First-principles data

ScCoAl5 in P4/mmm by DFT-LDA -> density of states within about 0.4 eV of the Fermi energy 0.334 states/eV per atom
Sc2InAlN4 in Cmmm, Zn-for-Al substitution (Zn(Al)), site fraction 1/6 by SCAN+rVV10 (remark: doubtful: it includes the strain energy of another functional's geometry) -> ΔE_sub 3.7 eV
(11-20) Cs2NaMnH6 surface in P-3m1, 9.3 Å thin film by r2SCAN+rVV10 -> maximum local spin moment 1.726 Bohr magnetons
(010) Hf3Pt2PdZnIn2 surface in Amm2, 12.9 Å thin film by hybrid DFT (HSE06) (remark: doubtful: it includes the strain energy of another functional's geometry) -> surface energy γ 1.9 J m⁻²
TiAuAl, (11-20) slab, thickness of about 9 Å, with substitution of the outermost Al by Cd by hybrid DFT (HSE06) -> calculated bandgap 0.0 eV
gallium selenide (GaSe), Te-for-Se substitution (Te(Se)) (site 1 of 3) in a sheet, site fraction 1/18 by HSEsol -> E_vac − E_VBM 6.0 eV
Cs4CaF5 in I4/m, neutral Ca self-interstitial (Ca(i)), 30-atom cell, μ_i = μ_i(pure element) by PET-MAD-S 1.6 (machine-learned potential) -> energy of formation 2.8 eV
TiSi7C8 in Cm, B-for-C substitution (B(C)) (site 6 of 8), site fraction 1/16 by r2SCAN+rVV10 -> total spin moment per cell 1 Bohr magnetons, maximum local spin moment 0.286 Bohr magnetons
(11-20) B4P3As surface in P3m1, 4.8 Å thin film by DFT (PBEsol) -> surface energy γ 1.8 J m⁻²
Sc3CoAu2 in P4/mmm, Zn-for-Au substitution (Zn(Au)), x_Zn = 12.5% by DFT (PBEsol) -> lattice parameter a 3.222 angstrom, cell length c 10.05 angstrom, mean dopant-site bond length (CN = 14) 3.045 angstrom, per-atom volume change ΔV/V_0 -0.560 %
GaAlInN3 in Cc by GW (G0W0@HSE06) -> calculated bandgap 2.9 eV
SrMoF6 in P312, Ba substituting for Sr, 1 in 6 by DFT (r2SCAN) -> total spin moment per cell 12 Bohr magnetons, maximum local spin moment 1.260 Bohr magnetons
(100) ScMnRuSi2 surface in I-4m2, 3.9 Å thin film by DFT (PBEsol) -> total magnetic moment per atom 0.7 Bohr magnetons per atom
RbO8 in C2/m by DFT (PBEsol) -> density of states within about 0.2 eV of the Fermi energy 0.397 states/eV per atom
Sr2Zn4InAl3 in C222, Li-for-Zn substitution (Li(Zn)) (site 2 of 3), site fraction 1/12 by DFT (PBEsol) -> density of states within about 0.4 eV of the Fermi energy 0.401 states/eV per atom
D022 VPd3 in I4/mmm by PBEsol+DMFT -> long-time d-shell moment in the paramagnet (maximum over sites) 1.072 Bohr magnetons, max. d-shell μ_inst 2.210 Bohr magnetons
Cd3Zn2S4Te in Imm2, neutral missing Cd atom (v(Cd)) (site 1 of 3), 30-atom cell, μ_i = μ_i(pure element) by r2SCAN+D4+SOC (remark: doubtful: it includes the strain energy of another functional's geometry) -> energy of formation 2.4 eV
Sc2Ta3C4 in C2/m by hybrid DFT (HSE06) -> calculated bandgap 0.0 eV
CsRbNa2S2 in P4mm, neutral missing Na atom (v(Na)), 48-atom host supercell by DD-r2SCANH (remark: doubtful) -> total spin moment per cell 1 Bohr magnetons
Nb4RhPt3 in P4/mmm by SOGGA (remark: doubtful: it includes the strain energy of another functional's geometry) -> enthalpy of formation -0.6 eV/atom
IrPt8 in I4/mmm by r2SCAN+SOC -> density of states within about 0.2 eV of the Fermi energy 1.582 states/eV per atom
LaCoGeN in P4/nmm, neutral missing Co atom (v(Co)), 32-atom host supercell by HSEsol -> density of states within about 0.4 eV of the Fermi energy 0.329 states/eV per atom
CuHg2BS4 in I-4, (100) surface, 10.9 Å film by hybrid DFT (HSE06) -> conduction band minimum below the vacuum level 4.9 eV
WIr3 in Pm-3m, Mo-for-W substitution (Mo(W)), site fraction 1/8 by DFT (PBEsol) -> density of states within about 0.4 eV of the Fermi energy 0.754 states/eV per atom